{"formula": "cyclo[C(CH₂CH₃)(SiCl₂)CHCHCHCH]* on NiSi(010), mixed Ni/Si termination, indexed with b < a < c", "xc": "rev-vdW-DF2", "longest Si-Cl bond length within the adsorbate [Å]": 2.16}